Simulation summary

Al6InSb7 (space group No. 146)
functional: revTPSS
remark: doubtful: it includes the strain energy of another functional's geometry
energy of formation: -0.08 eV/atom